Calculated properties

Q: What does r²SCAN give for an YGa6/GaP(100) Schottky junction?
A: The energy per unit interface area is 0.35 J/m^2.

Task: estimate the r²SCAN result for a Pt3Sn/Ge(111) Schottky junction.
Answer: energy per unit interface area -1.47 J/m^2

Task: estimate the r²SCAN result for an Ir/BP(001) Schottky junction.
Answer: energy per unit interface area 1.03 J/m^2

Q: What does r²SCAN give for a CaSi/Si(100) Schottky junction, with La segregated at the interface?
A: The energy per unit interface area is 0.25 J/m^2.

Task: estimate the r²SCAN result for a Zr/diamond(100) Schottky junction.
Answer: energy per unit interface area 2.16 J/m^2

Q: What does r²SCAN give for a NiAs/InGaAs2(001) Schottky junction?
A: The energy per unit interface area is 0.92 J/m^2.

Task: estimate the r²SCAN result for a HfZn2/4H-SiC(000-1) Schottky junction.
Answer: energy per unit interface area 1.18 J/m^2

Task: estimate the r²SCAN result for a NbB2/Cd2SeTe(001) Schottky junction.
Answer: energy per unit interface area 1.37 J/m^2

Q: What does r²SCAN give for a Ta2Co/GaN(000-1) Schottky junction?
A: The energy per unit interface area is 0.82 J/m^2.

Q: What does r²SCAN give for a PdZn/SiGe(100) Schottky junction?
A: The energy per unit interface area is 0.72 J/m^2.

Task: estimate the r²SCAN result for a Be/AlGaSb2(110) Schottky junction.
Answer: energy per unit interface area 1.66 J/m^2

Task: estimate the r²SCAN result for a PdCu3/AlGaAs2(110) Schottky junction.
Answer: energy per unit interface area 0.90 J/m^2